Calculated properties

A nanosheet of HO3PSn was studied in HSE06@PBE, where its ionization potential equals 6.9 eV.
Within GGA-PBE, a nanosheet of PtSSe is found to have an ionization potential of 5.9 eV.
Within PW91, a nanosheet of tin selenide is found to have an ionization potential of 4.4 eV.
Within r²SCAN, a sheet of WMoO6 (remark: doubtful) is found to have an ionization potential of 8.5 eV.